Calculated properties

HSE06 on r2SCAN geometries run on InGaZnO₄ (amorphous, quench rate = 3 K/ps), Zn atom (neighbours O at 1.95, 1.97 and 2.03 Å; H at 1.61 Å; nearest metal Zn at 2.80 Å; 1.61 Å from the defect) at interstitial H (charge -1; as H on metal; nearest metals Zn at 1.6 Å, Zn at 1.9 Å, In at 2.5 Å, Zn at 2.7 Å and In at 2.8 Å) (remark: such values missed their lab check; a learned potential made the glass; usually not the lowest form at this charge; includes a lasting rearrangement of the glass) finished: ⁶⁷Zn quadrupole coupling C_Q (eQV_zz/h) = -6.8 MHz, EFG asymmetry parameter η = 0.48
ωB97M-V/SMD//B3LYP-D4 run on third activated complex of the reaction in which an aqueous OH⁻ ion breaks the germanium–oxygen bond of the GeO₂ model compound GeCl(OH)₂-OGeH₃, 3 further explicit waters, etchant at 1 mol/L, associative path; at this point: Ge-O breaks finished: Wiberg bond order (WBO) of the germanium–oxygen bond to the leaving group = 0.20, IAO charge on the central Ge atom = 1.55 e, partial charge on the leaving oxygen from intrinsic atomic orbital analysis = -0.82 e
rev-vdW-DF2 run on formation of MoO₂(HBr)(NH₂)* from MoO₂(NH₃)Br* on the Mo/N-terminated (001) surface of β-Mo₂N (remark: this method missed its lab check; only an estimate, as no saddle converged) finished: transition-state energy relative to the adsorbed reactant = 3.97 eV
PBEsol ΔSCF on r2SCAN+rVV10 geometries run on silanol-terminated SiO₂ (α-cristobalite, (101) face) with 4.9 single ≡Si–OH sites per nm², O atom (in BCl3HHfO2; bonded to B and Hf; accepting an H bond from O) of the adsorbed product of the step B-O-H* + HfCl4 → B-O-HfCl3* + HCl (earlier: BCl3 binds at O-H and loses Cl as HCl, then H2O replaces the grafted group's Cl with OH, releasing HCl (twice)), adsorption density 0.61 nm⁻² (remark: its lab check passed, but had no case like this; the product may have lower forms) finished: O 1s XPS binding energy referred to the vacuum level of the surface before adsorption and calibrated to a single measured peak = 537.25 eV, O 1s core-level shift with respect to the substrate line = -0.69 eV
optB88-vdW//rev-vdW-DF2 run on Ru(PF₃)₃* dissociation to Ru(PF₃)₂* + PF₃* over the Ru/Si-terminated CsCl-type RuSi(110) slab (remark: this method puts whole depositions too far uphill) finished: reaction energy for separately adsorbed reactants and products = 0.09 eV
LAK with a full core hole on r2SCAN geometries run on amorphous In-Ga-Zn oxide (In:Ga:Zn = 1:3:2), O atom (neighbours Zn at 1.93 Å (which has 5 O), In at 2.10 Å (6 O), In at 2.12 Å (6 O)), defect-free, quenched sample 3, 1 eV broadening, energy scale calibrated to ZnO's measured peak (remark: not checked against measurements; a learned potential made the glass) finished: oxygen K-edge photoabsorption cross section at peak 1 of 4 = 0.73 Mb, σ_peak (O K-edge, 2nd of 4 peaks) = 0.93 Mb, σ_peak (O K-edge XAS, peak 3 of 4) = 0.59 Mb, O K-edge absorption cross section at the 4th of 4 peaks = 0.44 Mb
HSE06 run on diamond-cubic Ge [Fd3̄m], interstitial Cr (Crᵢ) diffusion, path: the lowest for long-range travel, charge +1 (remark: the same calculation in r2SCAN missed its lab check) finished: lowest eigenvalue of the saddle-point elastic dipole tensor relative to the orientation-averaged ground state (positive for lattice expansion) = 0.1 eV, middle principal value of the elastic dipole difference between the transition state and the orientational average of the ground state, positive for expansion = 3.4 eV, maximum eigenvalue of the elastic dipole difference P_saddle − ⟨Pgs⟩, with ⟨ ⟩ the average over orientations (positive = expansive) = 3.4 eV
PBE0-D3(BJ) run on gas-phase reaction Al(EtCp)(CH3)2 → Al(CH3)3 + cyclo[C(CH2)CHCHCHCH] (remark: not checked against measurements) finished: reaction enthalpy at 298 K = 166.9 kJ mol⁻¹, reaction entropy at 298 K and 1 bar = 184 J/(mol K)